DFT results

We ran r2SCAN meta-GGA on BaMg2Si2O7 (space group C2/c) and found that its formation energy is -3.15 eV/atom.